First-principles data

Within DFT-PBEsol, a (001) slab of IrSbP (P2_1/c, monoclinic) (8.6 Å film) is found to have a specific surface energy of 1.42 J/m^2. Within DFT (LDA), ZrCuSn (P6_3mc, hexagonal) is found to have a N(E) within ~0.4 eV of EF of 0.432 states/eV per atom. A (001) slab of SnGe2 (I4_1/amd, tetragonal) (9.0 Å film, hydrogen-capped) was studied in DFT-PBEsol, where its surface formation energy with respect to the bulk and H2 molecules equals 0.458 J/m^2. A (100) slab of BiMnO3 (Pnma, orthorhombic) (8.4 Å film) was studied in DFT-PBEsol, where its specific surface energy equals 0.70 J/m^2. MgAgF4 (P21/c) was studied in r2SCAN+SOC, where its N(E) within ~0.4 eV of EF equals 0.302 states/eV per atom. A (100) slab of Y2GaSi2 (Immm, orthorhombic) (8.0 Å film) was studied in hybrid DFT (HSE06) (remark: doubtful: it includes the strain energy of another functional's geometry), where its specific surface energy equals 1.37 J/m^2. Within DFT (r2SCAN), Ru substituting for Rh (site 1 of 2) in Ti2CrRh2CoAl2 (P-4m2) (1 in 8) is found to have a N(E) within ~0.4 eV of EF of 0.531 states/eV per atom, a total spin magnetic moment of the cell of 15.35 Bohr magnetons and a largest atomic spin magnetic moment of 2.671 Bohr magnetons. Within TM, a neutral Y-on-Zn antisite in YIrZn4 (F-43m) (24-atom cell) is found to have a theoretical largest spacing between adjacent energy levels near the Fermi level of 0.521 eV and a theoretical energy separation between the highest filled and lowest empty states of 0.000 eV. Cd substituting for Co in Ba2CoReO6 (Fm-3m) (1 in 4) was studied in DFT (r2SCAN) (remark: not the ground state), where its total spin magnetic moment of the cell equals 5 Bohr magnetons and its largest atomic spin magnetic moment equals 2.426 Bohr magnetons. Substitutional Ge on the In site (site 4 of 4) in In6NP5 (Pmm2, orthorhombic) (1 in 12) was studied in DFT (LDA), where its theoretical energy separation between the highest filled and lowest empty states equals 0.000 eV. Within PBEsol+DMFT, LaRh2P2 (P4/nmm, tetragonal) is found to have a largest long-lived d-shell local moment in the paramagnetic state of 0.119 Bohr magnetons, a maximum instantaneous local moment of a d shell of 1.224 Bohr magnetons and a quasi-particle mass in units of the bare band mass of 1.083. Within DFT (r2SCAN), the (110) surface of CrCo2Ge (Fm-3m) (8.0 Å film) is found to have a N(E) within ~0.2 eV of EF of 0.749 states/eV per atom, an electron spin polarization in an energy window around EF of 57.32 % and a largest atomic spin magnetic moment of 3.047 Bohr magnetons. Within SOGGA11, As substituting for V in D022 VAl3 (I4/mmm) (1 in 9) is found to have a N(E) within ~0.4 eV of EF of 0.391 states/eV per atom. Within hybrid DFT (HSE06), Ag3BrI2 (Imm2, orthorhombic) is found to have a theoretical lowest direct band-gap energy E_dir of 2.416 eV and a direction-averaged hole mass mh (harmonic mean) of 0.568 m_0. TaNb15 (Cmmm, orthorhombic) was studied in r2SCAN+SOC, where its N(E) within ~0.4 eV of EF equals 1.384 states/eV per atom. Within SevenNet-l3i5 (machine-learned potential), La4B2O4N (Cm) is found to have a ΔEf of -2.30 eV per atom.